Compound  Symmetry  Case  Theory  Remark  Result
a-In–Ga–Zn–O with cation ratio In:Ga:Zn = 3:2:1  -  Zn atom (with a share of the trapped electrons; neighbours O at 1.94, 2.04 and 2.21 Å; nearest metal Ga at 2.51 Å; 1.56 Å from the defect) at an O vacancy (charge 0; the missing O was bonded to 1 Ga and 3 Zn; nearest metals Zn at 1.6 Å, Ga at 1.7 Å, Zn at 2.3 Å, Zn at 2.5 Å and In at 3.2 Å)  LAK on r2SCAN geometries  such values missed their lab check; a learned potential made the glass; the sign means little, as η is near 1  quadrupole coupling C_Q of ⁶⁷Zn 21.5 MHz; field-gradient asymmetry η 0.89
zincblende gallium arsenide  F-43m, no. 216  Ta atom occupying a Ga lattice site, charge +1, spin 1/2, about D2d symmetry, nucleus: As with 4 Ga at 2.44 to 2.46 Å, 6.2 Å from the atom with the most spin, mean of 8 alike  PBEsol on HSE06 geometries  -  quadrupole coupling eQVzz/h of ⁷⁵As 8.29 MHz; net spin on the atom (in its Voronoi cell) 0.004 electrons
an adlayer of CO on Al-terminated D023-ZrAl3(110)  -  1.47 nm² cell  RPBE//rev-vdW-DF2  not checked against measurements  mean adsorption energy per adsorbate (negative if bound) (12.2 per nm²) -0.21 eV
MgO  Fm-3m  Ga on Mg's site next to N on O's site, charge -1, spin 1/2, about C4v symmetry, nucleus: Mg with 6 O at 1.97 to 2.12 Å, 4.46 Å from the atom with the most spin  PBEsol on HSE06 geometries  this charge is never the stable one; the isotropic part lacks core polarization  isotropic ²⁵Mg hyperfine coupling a -11.7 MHz; axial ²⁵Mg hyperfine coupling b (A∥ = a + 2b) -0.34 MHz
reaction PtO(MeCp)* → Pt(MeCp)* + O* on Pt(111)  -  -  harmonic transition-state theory on optB88-vdW//rev-vdW-DF2  the same calculation in rev-vdW-DF2 missed its lab check on barriers  log10 of the backward rate constant in s⁻¹ (300 °C, per site at unit coverages) 7.0
a-InGaO (In:Ga = 1:2)  -  O atom (bonded to 2 In and 2 Ga; to 1 In and 2 Ga without the defect; 3.24 Å from the defect) at an O vacancy (charge 0; the missing O was bonded to 2 In and 1 Ga; nearest metals Ga at 1.6 Å, In at 1.7 Å, In at 2.7 Å, In at 2.9 Å and Ga at 3.4 Å)  HSE06 on r2SCAN geometries  such values missed their lab check; a learned potential made the glass; the sign means little, as η is near 1  quadrupole coupling C_Q of ¹⁷O -3.12 MHz
a-InGaO (In:Ga = 2:1)  -  In atom (bonded to 5 O and 1 H; to 5 O without the defect; 1.80 Å from the defect) at interstitial H (charge -1; as H on metal; nearest metals In at 1.8 Å, In at 1.8 Å, Ga at 3.0 Å, Ga at 3.1 Å and In at 3.3 Å)  LAK on r2SCAN geometries  such values missed their lab check, which had only other elements; a learned potential made the glass; usually not the lowest form at this charge  quadrupole coupling C_Q of ¹¹⁵In 221 MHz
near-interface Ge dangling bond with three Ge back-bonds at Al2O3/Ge(001)  -  0.7 Å into the Ge from interface 1, the upper (001) face of Ge against Al2O3, total charge 0, reaction: Ge• + NH3 → Ge-NH2 + H  HISS  one path at one site in one model; the bonds that change differ from those named; the released atom ends up bonded, not free; a carrier stays in the bands, so the reacting atoms have another charge; not checked against measurements  forward barrier 1.38 eV; reverse barrier 1.70 eV; reaction energy (final less initial state) -0.33 eV
rutile titanium dioxide  P4_2/mnm, no. 136  Os atom occupying a Ti lattice site, net spin 2 μB at charge +2 and 3 μB at charge +1  HISS  depends on the cell's size; the host also self-traps holes; such values missed their lab check  vertical emission energy if radiative (hole capture at charge +1) 0.53 eV; vertical photoionization energy (hole release from charge +2) 2.43 eV
the reaction SiH3Cl* → SiH3* + Cl* on Ni-terminated δ-Ni2Si(100) (axes b < a < c) precovered with 5.7 CO per nm²  -  1.05 nm² cell  RPBE//rev-vdW-DF2  the layer rearranges into a higher form than its reference, and a lower one may exist; it may split as it lands; the barrier may be too high, as the path starts above the reactants' lowest state; no saddle was found on the path  energy of the proposed path's top above the adsorbed reactant 1.25 eV
unpassivated Si(100) with a p(2×2) buckled-dimer reconstruction  -  reaction GaEt3 → GaEt2* + Et* (dissociative adsorption), 1.18 nm² cell  r2SCAN+rVV10  its k-points omit Γ, so the gap may be too wide  highest occupied level of the slab (before the step, relative to vacuum) -5.34 eV; lowest unoccupied level of the slab (before the step, relative to vacuum) -4.90 eV
clean Cu2O(111)  -  surface O atom (bonded to H and Cu, and to Si of the adsorbate; donating an H bond to O; 1.1 Å above the adsorbate-free surface's top heavy atom) beside reacted SiHMe3 (split into C3H9Si (on O) and OH (with O from the slab, with no bond to the surface)), coverage 0.81 per nm²  r2SCAN on r2SCAN+rVV10 geometries  another termination may be more stable; the surface is metastable, as it has a lower form; includes a rearrangement of the slab; other products may be lower  Bader charge of O (ground state) -1.45 e; Bader charge of O (with the core hole, counting its charge) -0.91 e
a-InZnO (In:Zn = 1:2)  -  O atom (bonded to 2 In and 2 Zn at 1.92 to 2.33 Å), defect-free, quenched sample 5  r2SCAN  such values missed their lab check; a learned potential made the glass  quadrupole coupling C_Q of ¹⁷O -2.70 MHz; field-gradient asymmetry η 0.75
TiO2 in the rutile structure with 4 P in place of Ti and 1 vacant Ti site for every 12 formula units  -  lowest arrangement found, stress-free, space group C2, the ideal rutile cell's axes a ≤ b, single domain at 0 K and fixed strain  LDA  the same calculation in r2SCAN+rVV10 missed its lab check; the rutile cell is partly reconstructed; undoped rutile TiO2 comes out much too soft  mean static permittivity 20.1; static permittivity along a 19.5; static permittivity along b 20.8; static permittivity along c 20.0
amorphous Ga-Zn oxide (Ga:Zn = 1:5)  -  Zn atom (bonded to 4 O at 1.90 to 2.14 Å), defect-free, quenched sample 6  r2SCAN  such values missed their lab check; a learned potential made the glass  quadrupole coupling C_Q of ⁶⁷Zn 24.9 MHz; field-gradient asymmetry η 0.11
a-InGaZnO4 with 6.9 surface OH sites per nm²  -  band of the bend of OH bonded to Ga (the higher in wavenumber of 2 such; one mode per cell) at the reacting site before the step O-GaMe2* + H2O → O-GaMe(OH)* + CH4 (earlier: GaMe3 binds at O-H and loses Me as CH4), 1.2 nm² cell  rev-vdW-DF2  such values missed their lab check in r2SCAN+rVV10; one small patch, and a learned potential made the glass  harmonic wavenumber 879 cm-1
Ag(111) slab, initially bare, with N surface coverage of 3.5 atoms per square nanometre  -  reaction NH3(g) → N(surface) + 3/2 H2(g), 0.86 nm² cell  r2SCAN+rVV10  this method missed its lab check; a rebuilt layer, which a real surface needn't reach  mean reaction energy (from zero up to this coverage) 3.67 eV
COOH adsorbate on Mo(110) precovered with ethylcyclopentadienyl at an areal density of 2.3 nm⁻²  -  1.75 nm² cell  r2SCAN+rVV10//rev-vdW-DF2  the same calculation in rev-vdW-DF2 missed its lab check on clean surfaces  formation energy (against H2O(g), CH4(g) and H2(g)) 0.88 eV
ferroelectric Pca2_1 HfO2(001) film sandwiched between W(110) electrodes under short-circuit conditions  -  10 cation planes thick, bcc W strained to fit the film, abrupt single-domain model, polarization counted from cubic fluorite  RPBE on r2SCAN+rVV10 geometries  not checked against measurements  out-of-plane electric field in the film (negative if it opposes the polarization) 2.0 MV/cm
molybdenum monocarbide  P-6m2, no. 187  Ti atom occupying a Mo lattice site, rich limits set by the pure elements or spontaneous vacancies, ignoring other compounds  optB86b-vdW on r2SCAN geometries  not checked against measurements  solution energy (Mo-rich, Ti from bulk Ti) 0.01 eV; solution energy (C-rich, Ti from bulk Ti) -0.44 eV
N2 adsorbed on fluorinated rutile SnO2(110), with 4.7 terminal F and 4.7 bridging F per nm²  -  coverage 0.78 per nm², intact  r2SCAN+rVV10  -  net Bader charge on the adsorbate 0.01 e; vacuum level shift on adsorption -0.05 eV
H3PO4-mediated Si-O bond rupture of Si(C(CH3)3)(OH)2-OSiH3 in aqueous solution, a cluster model of a low-dielectric-constant film or silane monolayer  -  3 further explicit waters, etchant at 1 mol/L, associative path  PBE0-D3(BJ)/SMD//B3LYP-D4  this method missed its lab check  Gibbs energy of the reactant complex relative to the separated reactants (25 °C) 11.9 kJ/mol; Gibbs energy of the first transition state relative to the separated reactants (Si-O forms and H transfer, 25 °C) 89.0 kJ/mol; Gibbs energy of the first intermediate relative to the separated reactants (adduct, 25 °C) 69.4 kJ/mol; Gibbs energy of the second intermediate relative to the separated reactants (adduct, 25 °C) 97.6 kJ/mol; Gibbs energy of the third intermediate relative to the separated reactants (adduct, 25 °C) 87.6 kJ/mol; Gibbs energy of the fourth transition state relative to the separated reactants (Si-O breaks, 25 °C) 88.6 kJ/mol
clean Ta(110)  -  C atom (in C14H17Ru; bonded to H, 2 C and Ru; one of 4 alike) of reacted Ru(EtCp)2 (split into C14H17Ru (on Ta) and H (on Ta)), coverage 0.81 per nm²  r2SCAN on r2SCAN+rVV10 geometries  other products may be lower; a charge-transfer final state, so the main line may lie higher  Bader charge of C (with the core hole, counting its charge) -1.25 e; adsorbate's gain of Bader electrons with the core hole (which overstates the charge transfer) 0.76
HfO2  Pca21  La on Hf's site next to Zr on Hf's site, charge 0, spin 1/2, about C1 symmetry, nucleus: O with 1 O at 2.08 Å, 2 Hf at 2.09 to 2.10 Å and 1 La at 2.32 Å, with the most spin  HSE06  a lower, rearranged state exists; the electron may be partly the host's own  net p spin on the atom (in its PAW sphere) 0.459 electrons